Simulation summary

Formula & Symmetry & System & Functional & Remark & Result \\
\hline
(0001) Re surface & P6$_{3}$/mmc & film thickness 6.7 Å & PBE & - & average nearest-neighbour interatomic distance 2.697 angstrom; distance between the top and bottom atomic planes of the slab 4.340 angstrom; shortest nearest-neighbor distance 2.697 angstrom \\
(101) Co$_{2}$B surface & I4/mcm & film thickness 7.9 Å & LDA & - & net magnetization 0.59 μ_B/atom \\
H$_{6}$AlO$_{4}$Cl & C2/c & - & PBE & - & calculated largest gap near E$_{F}$ 5.949 eV; calculated ε(lowest unoccupied) − ε(highest occupied) 5.949 eV \\
ScTlS2 & P63/mmc & Hg substituting for Tl, 1 in 8 & r2SCAN & - & cell parameter a 3.780 angstrom; unit-cell edge length c 14.93 angstrom; average distance from the dopant site to its 6 nearest neighbors 3.192 angstrom; lattice volume change on a per-atom basis -0.446 % \\
CdSnO$_{3}$ & C2/m & - & LDA & doubtful & hole effective mass m$_{h}$* harmonically averaged over directions 3.045 m_0 \\
YCo$_{4}$Si & P$\bar{6}$m2 & bismuth on the silicon site, 16.7% Bi-doped & PBE & - & cell parameter a 5.095 angstrom; unit-cell edge length c 3.767 angstrom; average distance from the dopant site to its 6 nearest neighbors 2.569 angstrom; lattice volume change on a per-atom basis 2.961 % \\
WMoSe$_{3}$Te & Pmn2$_{1}$ & two-dimensional (2D) nanosheet, 1 layer thick & HSE06@PBE & - & calculated band-gap energy 1.84 eV \\
(110) Au surface & Im$\bar{3}$m & film thickness 11.7 Å & PBEsol & - & mean density of states in a window of roughly ±0.2 eV centred on E$_{F}$ 0.316 states/eV per atom \\
Al2CoCu & P4/mmm & Mn substituting for Al, 25% Mn & PBEsol & - & cell parameter a 2.843 angstrom; unit-cell edge length c 5.922 angstrom; average distance from the dopant site to its 14 nearest neighbors 2.658 angstrom; lattice volume change on a per-atom basis -0.366 % \\
Si$_{4}$Ge$_{3}$C & R3m & gallium on the silicon site (site 2 of 2), +3% (111) epitaxial strain, dopant fraction 1/16 & MACE-MPA-0 (machine-learned potential) & - & substitutional energy -0.07 eV \\
schafarzikite-type NiSb$_{2}$O$_{4}$ & - & neutral nickel vacancy, 28-atom host supercell & PBEsol & not the ground state & average outward displacement of the defect's nearest neighbors 0.189 angstrom; max. displacement of host atoms 0.564 angstrom \\
(100) Ga$_{2}$Al$_{3}$Sb$_{5}$ surface & Imm2 & film thickness 4.4 Å & r2SCAN & - & average nearest-neighbour interatomic distance 2.611 angstrom; distance between the top and bottom atomic planes of the slab 2.739 angstrom; shortest nearest-neighbor distance 2.602 angstrom \\